{"formula": "rock salt LiCl", "sg": "Fm-3m", "case": "(110) plane strained biaxially by +3%", "experiment": "unstrained LiCl (Fm-3m): static permittivity = 11.05 (static)", "xc": "DFT (PBEsol)", "static dielectric constant": 14.9}
{"formula": "RbCl", "sg": "Pm-3m", "experiment": "RbCl (Fm-3m): static permittivity = 4.9 (single crystal, 293 K, at 1 kHz)", "xc": "DFT (PBE)", "static dielectric constant": 9.3}